First-principles data

Calculations on a rhombohedral InAl3BAs5(11-20) slab [R3m] (5.9-Å-thick slab) with HISS yield a conduction band minimum below the vacuum level of 4.44 eV.
Calculations on a rhombohedral Ti2Se3(10-11) slab [R-3c] (10.3-Å-thick slab) with r2SCAN yield a conduction band minimum below the vacuum level of 5.04 eV.
With PBEsol, we obtain for a tetragonal Pb4SnS5(100) slab [I4/m] (13.9-Å-thick slab) a conduction band minimum below the vacuum level of 4.06 eV.
Calculations on the (100) surface of NaMg2InSe4 [I-42m] (15.6 Å film) with BEEF-vdW yield a conduction band minimum below the vacuum level of 4.54 eV.
With vdW-DF-cx, we obtain for the (010) surface of SnGe5 [P21/m] (8.2 Å film, hydrogen-capped) a conduction band minimum below the vacuum level of 3.66 eV.
With r2SCAN+D3(BJ)-ATM, we obtain for a tetragonal K2CdGeO4(100) slab [I-4] (8.8-Å-thick slab) a conduction band minimum below the vacuum level of 3.29 eV.
Calculations on the (100) surface of KPdH [Cmcm] (8.2 Å film) with HSE06 yield a conduction band minimum below the vacuum level of 2.45 eV.
Calculations on a nanosheet of InNbO3 with HSE06 yield a conduction band minimum below the vacuum level of 2.77 eV.
Calculations on a (010) film of ScBiS2 (about 7 Å thick ({11-20} on the underlying hexagonal axes), with Y for the outermost Sc) with r2SCAN yield a conduction band minimum below the vacuum level of 3.30 eV.
Calculations on a trigonal KCdBiCl6(11-20) slab [P312] (10.4-Å-thick slab) with AM05 yield a conduction band minimum below the vacuum level of 3.77 eV.
With r2SCAN+D3(BJ), we obtain for the (010) surface of GaO [Immm] (7.9 Å film) a conduction band minimum below the vacuum level of 2.90 eV.
Calculations on a tetragonal BaSe2S(100) slab [P-421m] (7.1-Å-thick slab) with HSE03 yield a conduction band minimum below the vacuum level of 3.61 eV.
With r2SCAN, we obtain for the (100) surface of KAgInCl6 [C2] (13.8 Å film) a conduction band minimum below the vacuum level of 6.73 eV.
Calculations on a monoclinic RbNaCdO2(001) slab [C2/c] (4.8-Å-thick slab) with HSE12s yield a conduction band minimum below the vacuum level of 1.23 eV.
With r2SCAN+D3(BJ)-ATM, we obtain for a nanosheet of monoclinic ordered WSe1.5Te0.5 [P2/m] (2-layer) a conduction band minimum below the vacuum level of 3.44 eV.
Calculations on a tetragonal ZnHfN2(110) slab [I-42d] (9.9-Å-thick slab) with r2SCAN yield a conduction band minimum below the vacuum level of 2.47 eV.